Calculated properties

r²SCAN on HSE06 geometries gives N at the O position neighboring Si at the Ge position in rutile germania (charge 0, spin 1/2, about C2v symmetry, nucleus: Ge with 5 O at 1.88 to 1.92 Å and 1 N at 1.93 Å, 1.93 Å from the atom with the most spin, mean of 2 alike) (remark: the isotropic part lacks core polarization) an isotropic component of the germanium-73 hyperfine tensor of 19.8 MHz and a ⁷³Ge axial hyperfine parameter b (defined by A∥ = a + 2b) of 0.58 MHz.

r²SCAN on HSE06 geometries gives interstitial Zn in diamond-cubic germanium (at the measured lattice, charge +1, spin 1/2, about Td symmetry, nucleus: Ge with 4 Ge at 2.45 Å, 7.36 Å from the atom with the most spin, mean of 4 alike) (remark: probably depends on the cell's size; the isotropic part lacks core polarization) an isotropic component of the germanium-73 hyperfine tensor of -1.71 MHz and a ⁷³Ge axial hyperfine parameter b (defined by A∥ = a + 2b) of -0.04 MHz.